Calculated properties

| Compound | Space group | Case | Functional | Remark | Result |
|---|---|---|---|---|---|
| tetragonal lead titanate | - | Cl_{O}, Wyckoff 1b site, 1-fold coordinated by Ti, mean neighbour distance 1.76 Å | r²SCAN | - | nearest-neighbour Cl–Ti distance, charge state 0 2.39 Å; off-center displacement of Cl (charge state 0) 0.01 Å |
| cubic strontium titanate | Pm-3m | Cl_{O} | HSE | - | nearest-neighbour Cl–Ti distance, charge state +1 2.32 Å; off-center displacement of Cl (charge state +1) 0.29 Å |
| tetragonal BaTiO3 | P4mm | Cl on O's site, on the 1b site with 2 Ti neighbours at a mean 2.05 Å | r²SCAN | the perfect host is probably unstable at 0 K | nearest-neighbour Cl–Ti distance, charge state +1 2.37 Å; off-center displacement of Cl (charge state +1) 0.07 Å |
| Pb2ZrTiO6 | R3m | Cl on O's site, on the 9b site with 1 Ti + 1 Zr neighbours at a mean 2.05 Å | r²SCAN | - | nearest-neighbour Cl–Ti distance, charge state +1 2.35 Å; off-center displacement of Cl (charge state +1) 0.26 Å |